Simulation summary

According to HSE06 on r²SCAN geometries, an O atom (neighbours Zn at 1.93 Å (which has 4 O), Ga at 2.03 Å (5 O), In at 2.16 Å (6 O); 3.89 Å from the defect) at an O vacancy holding one H (charge -1; as H on metal; the missing O was bonded to 1 In, 1 Ga and 1 Zn; nearest metals Zn at 1.8 Å, In at 2.3 Å, Ga at 2.8 Å, Zn at 3.2 Å and Ga at 3.5 Å) in amorphous phase of In-Ga-Zn-O with 1:3:2 cation stoichiometry (remark: such values missed their lab check; a learned potential made the glass; metals trap two of the electrons, and in HSE06 such forms are almost never as stable as charge +1; includes a lasting rearrangement of the glass; the sign means little, as η is near 1) has a quadrupole coupling C_Q of ¹⁷O of 4.42 MHz and a field-gradient asymmetry η of 0.92.
At the HSE06 on r²SCAN geometries level, an O atom (bonded to 1 In, 1 Ga and 2 Zn; 3.53 Å from the defect) at an O vacancy (charge 0; the missing O was bonded to 1 In, 1 Ga and 2 Zn; nearest metals Zn at 1.7 Å, In at 1.7 Å, Ga at 2.0 Å, Zn at 2.4 Å and Zn at 3.5 Å) in amorphous phase of In-Ga-Zn-O with 2:1:3 cation stoichiometry (remark: such values missed their lab check; a learned potential made the glass; it may ionize in a larger cell; includes a lasting rearrangement of the glass) shows a quadrupole coupling C_Q of ¹⁷O of 3.56 MHz.
At the HSE06 on r²SCAN geometries level, an O atom (bonded to 1 In and 3 Zn; 3.81 Å from the defect) at interstitial H (charge +1; as a hydroxyl; nearest metals Zn at 2.5 Å, Zn at 2.6 Å, In at 2.6 Å, In at 2.6 Å and Zn at 2.8 Å) in amorphous In-Zn oxide (In:Zn = 1:2) (remark: such values missed their lab check; a learned potential made the glass) shows a quadrupole coupling C_Q of ¹⁷O of -1.92 MHz.
According to DFT (r2SCAN), an O atom (bonded to 3 In; 3.33 Å from the defect) at an O vacancy (charge +2; the missing O was bonded to 4 In; nearest metals In at 2.5 Å, In at 2.6 Å, In at 2.6 Å, In at 2.8 Å and In at 3.3 Å) in In2O3 (amorphous) (remark: such values missed their lab check; a learned potential made the glass) has a quadrupole coupling C_Q of ¹⁷O of 4.16 MHz and a field-gradient asymmetry η of 0.62.